Computed values

Within r2SCAN+rVV10, the reaction HfCl4 → HfCl3* + Cl* (dissociative adsorption) on monolayer h-BN (1.35 nm² supercell) (remark: the saddle may be that of another motion) is found to have a saddle-point distance R(Hf···N) of the bond formed in the reaction of 2.43 Å, a saddle-point distance R(Cl···B) of the bond formed in the reaction of 2.01 Å and a saddle-point distance R(Hf···Cl) of the bond broken in the reaction of 4.32 Å.

Within ωB97X-D3(BJ), the reactant-side complex (gas-phase ligand exchange, NbF5 + SiH2Cl2 → NbHF4 + SiHCl2F) (2S+1 = 1) is found to have a S − S(separated reactants) at 298 K and 1 bar of -140.9 J/(mol K), a Nb–Cl distance for the extra bond between the two reactants of 2.79 Å, a Mayer bond order of the extra niobium–chlorine bond connecting the two reactant fragments of 0.35 and a q_Hirshfeld (first reactant fragment) of -0.15 e.

A Ga atom (bonded to 4 O; 3.28 Å from the defect) at interstitial H (charge -1; as H on metal; nearest metals Zn at 1.6 Å, Zn at 1.7 Å, In at 2.3 Å, Ga at 3.3 Å and Zn at 3.5 Å) in low-density a-InGaZnO4 model with ρ = 5.53 g·cm⁻³ was studied in LAK on r2SCAN geometries (remark: such values missed their lab check; a learned potential made the glass; usually not the lowest form at this charge), where its NQCC C_Q for Ga-71 equals 13.3 MHz.

A surface Si atom (bonded to F and 3 Si; 1.6 Å below the surface's top heavy atom; one of 9 alike) of fluorine-terminated silicon (111) with one fluorine atom on each outermost silicon atom was studied in r2SCAN+rVV10 (remark: an idealized termination), where its d_Si-F equals 1.60 Å, its shortest Si-Si bond distance equals 2.34 Å and its length of the longest silicon–silicon bond equals 2.35 Å.

Within RPBE, OH on clean Ta-terminated θ-TaN(0001) (intact molecule, surface coverage 1.12 nm^-2) (remark: the surface is metastable, as it has a lower form; at best metastable, as a reacted form is lower in r2SCAN+rVV10) is found to have a d_min(O_ads-Ta_surf) of 2.20 Å.

Within r2SCAN, an In atom (with a share of the trapped electrons; neighbours O at 2.13, 2.15, 2.27 and 2.35 Å; nearest metal Zn at 2.70 Å; 6.16 Å from the defect) at interstitial H (charge -1; as a hydroxyl; nearest metals Zn at 2.4 Å, In at 2.5 Å, Zn at 2.6 Å, In at 2.6 Å and Zn at 2.8 Å) in non-crystalline In-Zn oxide of metal composition In:Zn = 1:3 (remark: a learned potential made the glass; metals trap two of the electrons, and in HSE06 such forms are almost never as stable as charge +1; includes a lasting rearrangement of the glass) is found to have a change in atomic-sphere s occupancy Δns (same atom, with the defect minus without) of 0.10.

Within r2SCAN+rVV10//rev-vdW-DF2, the elementary step RhCl3* + Si* → RhCl2* + SiCl* on Rh(111) (remark: this method puts whole depositions too far uphill; the slab's lower magnetic state isn't used) is found to have a reaction energy for separately adsorbed reactants and products of -0.41 eV.

Within PBEsol, the band of the Ru-Mo stretch of Mo bonded to five F and three Ru (mixed with the skeletal bend at Mo bonded to five F and three Ru; motion of the slab's own bonds; one mode per cell) at the reacting site after the step MoF6 → MoF5* + F* on Ru(0001) with no preadsorbed species (cell area 1.0 nm²) (remark: the product may have lower forms) is found to have an average length of the stretching bonds of 2.282 Å.

the gas-phase ion-pair formation e⁻ + 4-CF3C6H4NH2 → C6H6N⁺ (SMILES Nc1cc[c]cc1) + CF3⁻ + e⁻ (parent molecule: 4-(trifluoromethyl)aniline) was studied in PBE0-D3(BJ)//ωB97X-D3(BJ) (remark: not checked against measurements), where its 0 K thermochemical limit for the reaction equals 10.69 eV.

Within PBEsol ΔSCF on r2SCAN+rVV10 geometries, an N atom (in C2H11AlHfN3; bonded to H, Al and Hf; donating an H bond to N) of the adsorbed product of the step Hf-N-H* + AlMe3 → Hf-N-AlMe2* + CH4 (earlier: HfCl4 binds at N-H and loses Cl as HCl, then NH3 replaces the grafted group's Cl with NH2, releasing HCl (three times)) on β-Si3N4(0001) with 6.0 NH2 and 6.0 NH per nm² (coverage 0.67 per nm²) (remark: not checked against measurements; the product may have lower forms) is found to have a XPS chemical shift of N 1s vs. N bonded to 3 H in NH3(g) of -5.99 eV.

V_N in aluminum nitride (charge 0, spin 1/2, about Cs symmetry, nucleus: Al with 4 N at 1.88 to 1.89 Å, 3.05 Å from the atom with the most spin) was studied in PBEsol on HSE06 geometries (remark: the isotropic part lacks core polarization), where its isotropic hyperfine parameter a for ²⁷Al equals 22.6 MHz and its axial part b of the aluminum-27 hyperfine interaction (A∥ = A_iso + 2b) equals 1.69 MHz.

The open step along [11-2] on the (111) surface of Al3Sc (L12 structure, unreconstructed, one layer high, from the vicinal (243) surface with terraces 8.6 Å wide, lowest-energy edge termination in PBEsol at midway chemical potentials, whose least coordinated atom is Sc with 6 neighbours, with 0.33 more Sc atoms per period than the crystal and its terraces would have) was studied in LDA on rescaled PBEsol geometries (remark: such dipoles came out smaller than the few measured ones), where its dipole moment per step-edge period μ_step (positive for a work function decrease) equals 1.354 D.